Computed values

orthorhombic YMgGaSn [Pmmm]; r²SCAN; elastic constant (C11): 132 GPa; elastic constant (C12): 36.5 GPa; elastic constant (C13): 47.0 GPa; elastic constant (C22): 102 GPa; elastic constant (C23): 33.1 GPa; elastic constant (C33): 93.4 GPa
TiNb3B4 [Pmm2]; r²SCAN; elastic constant (C11): 538 GPa; elastic constant (C12): 148 GPa; elastic constant (C13): 121 GPa; elastic constant (C22): 486 GPa; elastic constant (C23): 132 GPa; elastic constant (C33): 504 GPa
monoclinic LiAlSi4O10 [P2/c]; r²SCAN; elastic constant (C46): -10.3 GPa
Au5In2Sn2 [C2/m]; r²SCAN; elastic constant (C44): 4.3 GPa; elastic constant (C55): 16.8 GPa; elastic constant (C66): 18.5 GPa; elastic constant (C15): -5.7 GPa; elastic constant (C25): 3.2 GPa; elastic constant (C35): 4.6 GPa
MnAsSe [Pmn21]; r²SCAN; elastic constant (C44): 44.4 GPa; elastic constant (C55): 26.6 GPa; elastic constant (C66): 30.8 GPa
orthorhombic Ba6Au2Al [Fmmm]; r2SCAN+rVV10; elastic constant (C44): 6.0 GPa; elastic constant (C55): 13.8 GPa; elastic constant (C66): 7.2 GPa
Sc4Ru2PdZn [R-3m]; r²SCAN; elastic constant (C11): 193 GPa; elastic constant (C12): 98.7 GPa; elastic constant (C13): 91.7 GPa; elastic constant (C33): 199 GPa; elastic constant (C44): 47.4 GPa; elastic constant (C14): -8.7 GPa
hexagonal Gd3CuGeS7 [P63]; r²SCAN; elastic constant (C11): 128 GPa; elastic constant (C12): 40.7 GPa; elastic constant (C13): 53.6 GPa; elastic constant (C33): 77.9 GPa; elastic constant (C44): 39.4 GPa
hexagonal ScFe3B2 [P6/mmm]; r²SCAN; elastic constant (C11): 339 GPa; elastic constant (C12): 90.9 GPa; elastic constant (C13): 168 GPa; elastic constant (C33): 235 GPa; elastic constant (C44): 120 GPa
Ti7TaN8 [Fm-3m]; r²SCAN; elastic constant (C11): 636 GPa; elastic constant (C12): 136 GPa; elastic constant (C44): 170 GPa
triclinic C3H11NO7P2Zn [P-1]; r2SCAN+rVV10; elastic constant (C24): -6.0 GPa; elastic constant (C25): -3.5 GPa; elastic constant (C26): -7.7 GPa; elastic constant (C34): 1.6 GPa; elastic constant (C35): -0.9 GPa; elastic constant (C36): 2.0 GPa
spinel HgAl2S4; r²SCAN; elastic constant (C11): 111 GPa; elastic constant (C12): 76.7 GPa; elastic constant (C44): 56.6 GPa